First-principles data

According to r2SCAN, Rb3PtO4 (space group I4/mmm) has a magnetic moment per atom of 0.00 μ_B/atom. According to r²SCAN+rVV10, Ge3TeSe2 (space group C2/m) has a magnetic moment per atom of 0.00 μ_B/atom. At the r2SCAN level, inverse trirutile Mn2TeO6 (space group P42/mnm) shows a magnetic moment per atom of 0.00 μ_B/atom. At the r²SCAN+rVV10 level, Mg3MnTe4 (space group P-3m1) shows a magnetic moment per atom of 0.00 μ_B/atom. At the r2SCAN level, BiAlTeO6 (space group P-31c) shows a magnetic moment per atom of 0.00 μ_B/atom. According to r²SCAN+rVV10, BaInAs (space group P4/nmm) has a magnetic moment per atom of 0.00 μ_B/atom. At the r²SCAN+rVV10 level, CaMgBi (space group P4/nmm) (remark: the magnetic order is undecided) shows a magnetic moment per atom of 0.30 μ_B/atom. According to r2SCAN, LuPt2B (space group P6222) has a magnetic moment per atom of 0.00 μ_B/atom.